Task: estimate the LAK on r²SCAN geometries result for an O atom (bonded to 1 In, 1 Ga and 2 Zn at 1.84 to 2.21 Å) in amorphous mixed oxide of indium, gallium and zinc in the atomic proportions 4:2:3 (defect-free, melt-quenched sample 1) (remark: such values missed their lab check; a learned potential made the glass).
Answer: NQCC C_Q for ¹⁷O -1.93 MHz

Task: estimate the r²SCAN result for a Zn atom (bonded to 3 O at 1.86 to 1.90 Å) in a-InGaZnO4 at a low density of 4.75 g/cm³ (defect-free, melt-quenched sample 2) (remark: such values missed their lab check; a learned potential made the glass).
Answer: nuclear quadrupole coupling constant C_Q of ⁶⁷Zn 52.7 MHz and EFG asymmetry parameter η 0.21

Task: estimate the PBE0-D3(BJ) result for gaseous Se(OEt)2.
Answer: dipole moment 0.85 D, HOMO energy, E_HOMO -6.29 eV, theoretical H-L gap 5.57 eV, ZPE correction to the electronic energy 370.1 kJ/mol, molar entropy under standard conditions of pressure, 298 K 408 J/(mol K) and harmonic vibrational frequency of the most intense IR band 1069 1/cm

Task: estimate the scalar-relativistic r²SCAN result for an isolated pair of neutral In atoms (lowest electronic state found, classical scattering by the repulsive part of the potential, In striking In at rest, by laboratory energy) (remark: not checked against measurements).
Answer: Sn at 200 eV 544 eV Å², Sn at 600 eV 1070 eV Å², Sn at 2000 eV 1990 eV Å² and Sn at 6000 eV 3260 eV Å²

Q: What does PBE0-D3(BJ) on r²SCAN+rVV10 geometries give for the reaction Si-H + HCl → Si-Cl + H2 of one molecule with one Si-H bond in hydrogenated amorphous silicon carbide (SiC:H) with 42% H (modelled as Si40C44H60) (at one 1.49 Å bond picked for a low transition state and for a low product, with the attacked Si bonded to 1 H and 3 C, and the leaving H to 1 Si) (remark: not checked against measurements; the glass is a bond-switching model)?
A: The energy of the pre-reaction complex relative to the gas-phase molecule and the bare glass is -0.01 eV.

Q: What does transition-state theory on rev-vdW-DF2//r²SCAN+rVV10 give for the reaction MoO2Br2 → MoO2Br* + Br* at a full inhibitor layer of acetic acid (bound by AcOH → C2H3O* + O* + ½ H2; 3.9 per nm²), less one molecule per cell, on clean (110) surface of molybdenum (1.54 nm² supercell, gas pressure 10 Pa) (remark: not checked against measurements; an unconfirmed saddle; with estimated vibrations)?
A: The Arrhenius activation energy for reaction from the adsorbed state (400 °C) is 0.55 eV, the log k (base 10, k in s⁻¹) for the surface reaction from the adsorbed state at 400 °C is 9.1, the log10(k_−1/s⁻¹) for the reverse step at 400 °C is 7.0 and the log10 of the site-normalized forward reaction rate in s⁻¹ at 400 °C, treating the reaction as irreversible is 4.1.

Q: What does ωB97M-V/SMD//B3LYP-D4 give for the aqueous reaction HF + Ti(NH2)3(NHTi(NH2)3) → TiF(NH2)3 + Ti(NH2)4 (undissociated molecules at 1 mol/L in pure water, no explicit solvent) (remark: checked against only a few measurements; the continuum hydrates HF too weakly)?
A: The ΔG_rxn at 25 °C is -100.0 kJ/mol and the change in electronic energy on reaction is -80.8 kJ/mol.

Task: estimate the HSE06-D3(BJ)//r²SCAN+rVV10 result for the reaction H2S(g) → SH* + H* (dissociative adsorption) at the two atoms of one dimer (bare Si and bare Si) on otherwise H-covered Si(001)-2×1 (2.36 nm² cell) (remark: not checked against measurements).
Answer: binding energy before reaction (negative if bound) -0.82 eV and overall reaction energy, from the separated reactants to the product -2.76 eV

Task: estimate the HSE06 ΔSCF result for an O atom (bonded to 3 Al at 1.76 to 1.85 Å; 6.7 Å into the amorphous Al2O3 from the interface) in a stack of Si(001)–Al2O3 interface (remark: atoms' shifts narrowly missed their lab check; one small model of the interface).
Answer: ΔBE(O 1s) vs. the amorphous Al2O3 interior mean 0.17 eV

Task: estimate the a mean-field microkinetic model on rev-vdW-DF2 (worse than guessing on published processes) result for the TaSi2 film grown by thermal ALD from sequential TaBr5 and Si3H8 exposures, in that order, on Si-terminated TaSi2(10-12) (doses: 10 Pa for 2 s then 100 Pa for 10 s, with 5 s purges) (remark: this model missed its lab check; some by-products' volatility is assumed; saturation is unsure, as dense layers rebuild the surface; self-limited growth).
Answer: net per-cycle Si growth at 200 °C 0.39 atoms/nm², net per-cycle Ta growth at 200 °C 0.20 atoms/nm², net per-cycle Si growth at 300 °C 2.1 atoms/nm² and net per-cycle Ta growth at 300 °C 1.0 atoms/nm²

Q: What does r²SCAN+rVV10//rev-vdW-DF2 give for the reaction Rh(Cp)* + H* → Rh* + CpH* on Rh(111) (remark: the same calculation in rev-vdW-DF2 missed its lab check; the path may rise further; a lower path, on which other bonds change too, may exist; only an estimate, as no saddle converged; the slab's lower magnetic state isn't used)?
A: The activation energy Ea (reference: reactants adsorbed separately) is 1.81 eV.

Task: estimate the PBE0-D3(BJ)//ωB97X-D3(BJ) result for cleavage of the SiHBr–Br bond in gas-phase SiHBr2 (remark: not checked against measurements).
Answer: ΔE_diss(0 K) 2.85 eV

Q: What does a collision-limit estimate on ωB97M-V//PBE0-D3(BJ) with Lindemann falloff give for the gas-phase reaction TiF3 → TiF2 + F (remark: not checked against measurements)?
A: The log10 of the upper limit to the rate constant in s⁻¹ at 300 °C in 100 Pa of N2 is -41.1.

Q: What does ωB97M-V//ωB97X-D3(BJ) give for the gas-phase dissociation NbOCl3⁺ → NbCl3 + O⁺ (remark: not checked against measurements)?
A: The 0 K dissociation energy is 9.44 eV.

Task: estimate the rev-vdW-DF2//r²SCAN+rVV10 result for SiMe3(NMe2) adsorbed on bare rutile SnO2(110) (coverage 0.78 per nm², reacted: its Si on 1 O, rearranged, and in the adsorbate 1 Si-C bond opened and 1 C-N bond formed) (remark: not checked against measurements; electrons probably enter the slab's conduction band, so it's sensitive to the cell and method; depends on the slab's thickness; other products may be lower).
Answer: reaction energy for chemisorption from the gas, with reaction at the surface (negative = exothermic) -3.04 eV

Q: What does HSE06 give for substitutional C on the S site in a freestanding puckered GeS monolayer (remark: a charge is only barely stable; such values missed their lab check)?
A: The (+1/0) level relative to the valence band maximum is 0.01 eV, the (+1/0) level's depth below the conduction band minimum is 2.44 eV and the ε(+1/0) vs. vacuum is -5.58 eV.

Task: estimate the LAK result for the cesium ruthenium arsenide CsRu2As2 (I4/mmm) (r2SCAN-optimized geometry).
Answer: areal ballistic conductance for transport normal to the (001) plane 0.116 ×10¹⁵ S/m², areal ballistic conductance for transport normal to the (100) plane 0.388 ×10¹⁵ S/m², areal ballistic conductance for transport normal to the (110) plane 0.400 ×10¹⁵ S/m², areal ballistic conductance for transport normal to the (101) plane 0.382 ×10¹⁵ S/m² and areal ballistic conductance for transport normal to the (111) plane 0.398 ×10¹⁵ S/m²

Task: estimate the r²SCAN+rVV10//rev-vdW-DF2 result for the HCOO adsorbate on Ru(0001) precovered with ethylcyclopentadienyl at an areal density of 1.3 nm⁻² (periodic surface cell of 1.59 square nanometres) (remark: the same calculation in rev-vdW-DF2 missed its lab check on clean surfaces).
Answer: formation energy w.r.t. H2O(g) + CH4(g) + H2(g) 0.63 eV

Q: What does rev-vdW-DF2 give for the reaction Ti(CH3CH(CH3)O)(NH)* → Ti(CH3CH(CH3)O)* + NH* on N/Ti-terminated TiN(100)?
A: The d(Ti–N) at the transition state for the bond being cleaved is 4.20 Å, the TS imaginary mode frequency with a frozen slab (absolute value) is 56 1/cm, the Q_ads^TS (Bader, net) is -0.30 e and the ΔZPE‡ (forward) is -0.02 eV.

Q: What does ωB97M-V/C-PCM//B3LYP-D4 give for the aqueous oxidation of the Si-Si bond of Si(AsH2)(SiH3)(OH)-SiH3 (a cluster model of silicon with arsenic) by peracetic acid (stepwise oxidation mechanism, 3 additional explicit waters, etchant concentration 1 mol/L) (remark: this method missed its lab check)?
A: The G_rel of the reactant complex (RC) at 25 °C, with the infinitely separated reactants set to zero is 25.2 kJ/mol, the Gibbs free energy of the first transition state (Si-O bond formation and H transfer) relative to the separated reactants at 25 °C is 79.6 kJ/mol, the free energy of the adduct intermediate relative to the isolated reactants at 25 °C is 72.9 kJ/mol, the ΔG(TS2) vs. separated reactants (Si–O forming, Si–Si and O–O breaking, 25 °C) is 92.5 kJ/mol and the ΔGPC relative to isolated reactants (T = 25 °C) is -507.8 kJ/mol.

Task: estimate the LAK on r²SCAN geometries result for an In atom (bonded to 6 O; 3.46 Å from the defect) at an O vacancy holding one H (charge -1; as H on metal; the missing O was bonded to 2 In and 2 Zn; nearest metals Ga at 1.6 Å, In at 1.6 Å, Zn at 2.1 Å, Ga at 3.2 Å and Zn at 3.4 Å) in amorphous mixed oxide of indium, gallium and zinc in the atomic proportions 3:1:1 (remark: such values missed their lab check, which had only other elements; a learned potential made the glass; it may ionize in a larger cell; metals trap two of the electrons, and in HSE06 such forms are almost never as stable as charge +1).
Answer: ¹¹⁵In C_Q -237 MHz

Task: estimate the rev-vdW-DF2//r²SCAN+rVV10 result for 3-hexyne adsorbed on w-CoO(0001) with a bridging OH density of 5.7 × 10¹⁴ cm⁻² (Co native oxide model) (1.40 nm² periodic slab model) (remark: not checked against measurements; this method nearly closes the oxide's gap).
Answer: adsorption energy for molecular (undissociated) adsorption, negative if favorable -0.54 eV

Q: What does r²SCAN give for H interstitial in an electrode/dielectric/electrode stack of (001)-oriented monoclinic HfO2 between Ti3AlC(001) (7.5×10¹³ defects/cm² in monoclinic HfO2, 8.5 Å from the electrode's outermost atomic layer at interface 1) (remark: one site in one model; only one void was searched; not checked against measurements)?
A: The E_form (EF = electrode Fermi level, μ referenced to molecular H2) is 0.48 eV.

Q: What does HSE06 give for an O vacancy close to the o-Hf0.5Zr0.5O2(100)/a-SiO2 heterointerface (2-coordinated site (all Si) in amorphous SiO2, 1.9 Å away from interface 1) (remark: one site in one model; a metastable level; the defect moves or rebonds away from this site; a nearby site is lower; a lower state of another sort isn't counted; not converged with the cell's size; this method missed its lab check; includes rebonding)?
A: The mass-weighted structural difference between the equilibrium geometries in charge states +2 and +1 is 24.1 amu^½ Å.

Q: What does rev-vdW-DF2 give for CH3NC(CH3)O* → CH3C(O)NCH2* + H* on Ir(111) (remark: this method missed its lab check)?
A: The forward activation barrier from the adsorbed reactant is 0.83 eV.

Task: estimate the ωB97X-D3(BJ) result for the gas-phase reaction MoO2Br2 + C6H5OH → MoO(OC6H5)(OH)Br2 (second reactant: a molecular model of a phenolic hydroxyl; surface modeled: an oxidised carbon mask, or a resist).
Answer: Hirshfeld stockholder charge of the first reactant's molybdenum atom 0.83 e, R_H–O (reacting bond in reactant 2) 0.96 Å and MBO(H–O) for the reacting bond in the second reactant 0.96

Task: estimate the ωB97M-V//ωB97X-D3(BJ) result for the gas-phase dissociation IrCp(NH3) → Ir(NH3) + Cp (remark: not checked against measurements).
Answer: ΔE_diss(0 K) 3.49 eV

Q: What does r²SCAN on HSE06 geometries give for substitutional chromium on the silicon site in beta-trisilicon tetranitride (P63/m) (charge -1, spin 3/2, about Cs symmetry, nucleus: N with 2 Si at 1.68 Å and 1 Cr at 1.89 Å, 1.89 Å from the atom with the most spin) (remark: in a test radical the isotropic part was over 25% off the all-electron value)?
A: The ¹⁴N isotropic hyperfine coupling constant is -3.06 MHz and the dipolar hyperfine coupling T of ¹⁴N (A∥ = A_iso + 2T) is 0.76 MHz.

Q: What does r²SCAN ΔSCF on r²SCAN+rVV10 geometries give for an O atom (in CHO2; bonded to C; accepting an H bond from O) of reacted HCOOH (split into CHO2 (on Si) and H (on O)) on dehydrated amorphous SiO2 with strained, exposed Si sites and 1.4 free OH/nm² (adsorbed at an areal density of 0.69/nm²) (remark: its lab check passed, but had no case like this; one small patch, and a learned potential made the glass; the surface is metastable, as it has a lower form; other products may be lower)?
A: The O 1s BE (vs. E_vac of the adsorbate-free surface, one-point calibration to experiment) is 538.79 eV, the O 1s chemical shift referenced to the substrate's own O 1s line is 0.62 eV, the initial-state term of ΔEB(O 1s) relative to the substrate line is 0.35 eV and the final-state (screening) contribution to the O 1s binding energy shift from the substrate line is 0.27 eV.

Task: estimate the PBE0-D3(BJ)/SMD//B3LYP-D4 with no outer waters result for the aqueous equilibrium [ZrF(H2O)7]³⁺ + F⁻ ⇌ [ZrF2(H2O)6]²⁺ + H2O (remark: the same calculation in ωB97M-V/SMD missed its lab check; the method's mean absolute error on like measurements is 8.8 log units).
Answer: log10 of the stability constant at 25 °C 27.3

Q: What does r²SCAN with HSE06 band edges give for Cr on Al's site in α-AlF3 (R-3c) (in the growth that favours it most, with chemical potentials relative to the elements of 0 eV for Cr and -3.01 eV for Al) (remark: not checked against measurements)?
A: The charge-state +1 formation energy (EF at the VB maximum) is -2.48 eV, the charge-state 0 formation energy (EF at the VB maximum) is 0.16 eV, the charge-state -1 formation energy (EF at the VB maximum) is 8.54 eV and the defect formation enthalpy with the Fermi energy at midgap is 0.16 eV.

Q: What does r²SCAN+rVV10 give for an otherwise bare NiSi(010) slab (Pnma, with b the smallest lattice parameter) carrying 10.6 F adatoms per nm² (in-plane supercell area: 1.13 nm2) (remark: a rebuilt layer, which a real surface needn't reach; from a provisional projection; the starting surface has a lower form)?
A: The average Ni-Si back-bond ICOHP before surface modification (bonds that stay intact, surface Ni that receives 1 added F) is -2.20 eV and the mean ICOHP of the intact Ni–Si back bonds after modification, for surface Ni bonded to 1 added F is -2.32 eV.